We ran GGA-PBEsol on a RuCuAl3(110) slab (No. 107) (4.4 Å thick film) and found that its work function is 4.64 eV.

When a LaIrIn2(010) slab (No. 63) (10.2 Å thick film) is calculated with r2SCAN+SOC, the work function is 3.10 eV.

We ran HSE06+D3(BJ) on a sheet of TaMo2S3Se3 (Cm) (2 layers) (remark: doubtful) and found that its work function is 5.80 eV.

We ran vdW-DF2 on an Ag2Al(110) slab (No. 15) (8.2 Å thick film) (remark: doubtful: a label or description may not fit the structure that was computed) and found that its work function is 4.24 eV.

We ran r²SCAN on a ScAuAg(110) slab (No. 107) (9.9 Å thick film) and found that its work function is 4.11 eV.

We ran HSE on a (11-20) thin film of Ta2Nb2C3 (≈8-Å-thick layer with the outermost Ta substituted by V, indices in the ordered crystal's lattice basis) (remark: doubtful) and found that its work function is 3.74 eV.

When a (001) thin film of Ca4Sn2N (≈7-Å-thick layer with the outermost Ca substituted by Mg, indices in the ordered crystal's lattice basis) is calculated with HSE (remark: doubtful), the work function is 4.02 eV.

When a MoRu(100) slab (No. 5) (14.0 Å thick film) is calculated with GGA-PBEsol, the work function is 4.36 eV.

We ran mBEEF on the (11-20) surface of Sc2SbSe (P-6m2) (7.9 Å film) and found that its work function is 4.03 eV.

We ran r2SCAN+D3(BJ)-ATM on a Ti2PdN(11-20) slab (No. 194) (5.9 Å thick film) and found that its work function is 3.43 eV.

When a (001) thin film of Ni4Au2Sn7 (≈8-Å-thick layer with the outermost Sn substituted by In, indices in the ordered crystal's lattice basis) is calculated with HSE, the work function is 4.54 eV.

We ran v2-sregTM on a Mg2Ir2Al(010) slab (No. 71) (5.6 Å thick film) and found that its work function is 3.89 eV.

We ran BEEF-vdW on a MgPd5Zn2(100) slab (No. 139) (10.2 Å thick film) and found that its work function is 4.68 eV.

When a TaW6(10-10) slab (No. 148) (10.3 Å thick film) is calculated with HSE, the work function is 4.62 eV.

When a freestanding sheet of MnCoS2 (No. 115) (3 layers thick) is calculated with DFT-LDA, the work function is 5.10 eV.

We ran r²SCAN on the (110) surface of Sc2NiGa (P4/mmm) (9.1 Å film) and found that its work function is 3.78 eV.

When the (110) surface of Hf4C3N (P4/mmm) (11.4 Å film) is calculated with rev-vdW-DF2, the work function is 3.76 eV.

We ran HSE12s on a MgLaNi2Ga2(11-20) slab (No. 164) (8.4 Å thick film) and found that its work function is 3.78 eV.

We ran HSE on a Ni2AgIn2(11-20) slab (No. 156) (6.4 Å thick film) and found that its work function is 4.38 eV.

When a sheet of NbMo4SSe9 is calculated with MGGAC (remark: doubtful), the work function is 5.89 eV.

When the (0001) surface of Fe3Pt (P63/mmc) (14.9 Å film) is calculated with r²SCAN, the work function is 5.03 eV.

We ran HSE on a (11-20) film of La2PtPd (about 8 Å thick ({110} on the underlying cubic axes), with Y for the outermost La) and found that its work function is 3.55 eV.

We ran HISS on a (100) film of BaRh2GeP (about 8 Å thick) and found that its work function is 3.93 eV.

When a Ca3CuN2O(110) slab (No. 123) (12.3 Å thick film) is calculated with GGA-PBEsol, the work function is 3.38 eV.